{"compound": "monoclinic C13H16O3", "space_group": "P21, monoclinic", "method": "r²SCAN+rVV10", "effective mass of electrons along the crystallographic a axis [m₀]": 2.7, "conduction-band effective mass along b [m₀]": 3.5}
{"compound": "Cu2FeSiS4", "space_group": "Pmn21", "method": "HSE06 hybrid DFT", "calculated minimum direct band gap [eV]": 2.61}
{"compound": "orthorhombic BaMg3", "space_group": "Cmcm, orthorhombic", "method": "r2SCAN meta-GGA", "mean Ba Bader volume [Å3]": 33.7, "mean Mg Bader volume [Å3]": 32.2}
{"compound": "Rb2LaBiTe4", "space_group": "P2/m", "method": "r²SCAN+rVV10", "bismuth 6s band centre (filled states only, valence band top at zero) [eV]": -10.21, "Bi 6p orbital occupancy per atom": 2.4, "Te 5s orbital occupancy per atom": 1.8, "tellurium 5s band centre (filled states only, valence band top at zero) [eV]": -9.64, "Te 5p orbital occupancy per atom": 4.8, "tellurium 5p band centre (filled states only, valence band top at zero) [eV]": -1.14}
{"compound": "orthorhombic NiPt4Al", "space_group": "Cmmm, orthorhombic", "method": "r2SCAN meta-GGA", "interband part of Im ε(ω) at a photon energy of 3 eV": 12, "interband part of Im ε(ω) at a photon energy of 5 eV": 5.8}
{"compound": "CaMg5Pd6", "space_group": "P2/m", "method": "r2SCAN meta-GGA", "V_zz(Ca) [×10²¹ V/m²]": 0.84, "Ca quadrupolar asymmetry parameter η_Q": 0.09, "Ca quadrupolar coupling constant C_Q (absolute value) [MHz]": 0.830, "highest Ca NQR frequency [MHz]": 0.178}
{"compound": "monoclinic Na2BiMoF8", "space_group": "P2/m, monoclinic", "method": "r²SCAN+U", "E_above_hull [meV per atom]": 49, "crystallographic density D_x [g/cm^3]": 5.16, "formation energy with SOC [eV/atom]": -2.733}
{"compound": "hexagonal Pd2InSb", "space_group": "P-6m2, hexagonal", "method": "r2SCAN meta-GGA", "remark": "metallic, and in good metals electrons carry most of the heat", "ratio of bulk modulus to shear modulus": 3.78, "longitudinal elastic wave velocity (v_l) [km s⁻¹]": 4.10, "v_t [km s⁻¹]": 1.81, "mean sound velocity v_m [km s⁻¹]": 2.05, "Debye temperature θ_D [K]": 224, "theoretical minimum κ_L [W/(m K)]": 0.58}
{"compound": "rhombohedral SrPd2Pt", "space_group": "R-3m, rhombohedral", "method": "r2SCAN meta-GGA", "real part ε_1 of the complex permittivity for 633 nm light": -3.8, "ε″(633 nm)": 21}
{"compound": "CsLaSn2Br8", "space_group": "P-1", "method": "r²SCAN+rVV10", "average partial charge on cesium by Bader partitioning [e]": 0.86, "average partial charge on lanthanum by Bader partitioning [e]": 2.02, "average partial charge on tin by Bader partitioning [e]": 1.19, "average partial charge on bromine by Bader partitioning [e]": -0.66}
{"compound": "triclinic BiAuS2", "space_group": "P1, triclinic", "method": "r²SCAN+rVV10 shifted to the HSE06 gap", "n(589 nm) at 38° from the a axis": 3.97, "index of refraction at 49° to the b-axis for a wavelength of 589 nm": 4.03, "refractive index at 589 nm at 50° to the c axis": 4.17}
{"compound": "orthorhombic Rh4GaSb", "space_group": "Cmcm, orthorhombic", "method": "r2SCAN meta-GGA", "volume [Å³/atom]": 15}